MoGeSi in P2_1/m, #11, (010) face, t_film = 6.8 Å by DFT-PBE => mean distance to the nearest neighbour 2.513 Å, distance between the film's outermost nuclei 5.517 Å, shortest distance between two atoms 2.430 Å
Ni2In3 in P-3m1, (0001) surface, 16.1 Å film by DFT-PBE => mean distance to the nearest neighbour 2.669 Å, distance between the film's outermost nuclei 14.56 Å, shortest distance between two atoms 2.645 Å
GeSb2SeTe3 in R3m, #160, atomically thin sheet, layer count 2 by rev-vdW-DF2 => mean distance to the nearest neighbour 2.936 Å, height between the outermost atoms 24.68 Å, mean spacing of the layers 13.68 Å
NiCuAl in I4mm, (110) surface, 8.2 Å film by DFT-PBEsol => mean distance to the nearest neighbour 2.412 Å, distance between the film's outermost nuclei 6.398 Å, shortest distance between two atoms 2.343 Å
Ti2Cd in I4/mmm, #139, (110) face, t_film = 8.1 Å by DFT-PBE => mean distance to the nearest neighbour 2.801 Å, distance between the film's outermost nuclei 6.371 Å, shortest distance between two atoms 2.736 Å
InGaSSe in P3m1, #156, atomically thin sheet, layer count 3 by PBE+D3(BJ) => mean distance to the nearest neighbour 2.511 Å, height between the outermost atoms 21.20 Å, mean spacing of the layers 8.083 Å
V2Mn in P-3m1, #164, (0001) face, t_film = 10.4 Å by DFT-PBE (remark: doubtful) => mean distance to the nearest neighbour 2.445 Å, distance between the film's outermost nuclei 9.151 Å, shortest distance between two atoms 2.420 Å
TiHfCN in R-3m, #166, (11-20) face, t_film = 7.8 Å by DFT-PBEsol => mean distance to the nearest neighbour 2.092 Å, distance between the film's outermost nuclei 6.319 Å, shortest distance between two atoms 1.970 Å
δ-Pd2Al3, (0001) face, t_film = 20.9 Å by DFT-PBE => mean distance to the nearest neighbour 2.552 Å, distance between the film's outermost nuclei 19.08 Å, shortest distance between two atoms 2.504 Å
MnCoNi2 in F-43m, (110) surface, 7.9 Å film by DFT-PBEsol => mean distance to the nearest neighbour 2.372 Å, distance between the film's outermost nuclei 6.597 Å, shortest distance between two atoms 2.339 Å
Nb2S5 in Pmmn, #59, (010) face, t_film = 7.5 Å by DFT (LDA) => mean distance to the nearest neighbour 2.263 Å, distance between the film's outermost nuclei 5.742 Å, shortest distance between two atoms 2.185 Å
RuAl2 in I4/mmm, (110) surface, 8.9 Å film by DFT-r2SCAN => mean distance to the nearest neighbour 2.549 Å, distance between the film's outermost nuclei 6.681 Å, shortest distance between two atoms 2.513 Å
tantalum digermanide (TaGe2) in P6_222, #180, (0001) face, t_film = 4.5 Å by DFT-PBEsol => mean distance to the nearest neighbour 2.618 Å, distance between the film's outermost nuclei 2.533 Å, shortest distance between two atoms 2.618 Å
PbSi2C3 in Imm2, #44, (100) face, t_film = 9.8 Å by DFT-PBE => mean distance to the nearest neighbour 1.918 Å, distance between the film's outermost nuclei 8.424 Å, shortest distance between two atoms 1.787 Å
YNi2Ge2 in I4/mmm, #139, (100) face, t_film = 6.1 Å by DFT-PBE => mean distance to the nearest neighbour 2.447 Å, distance between the film's outermost nuclei 4.458 Å, shortest distance between two atoms 2.266 Å
NiWO4 in P2/c, (001) surface, 9.9 Å film by DFT-PBE => mean distance to the nearest neighbour 1.849 Å, distance between the film's outermost nuclei 10.07 Å, shortest distance between two atoms 1.719 Å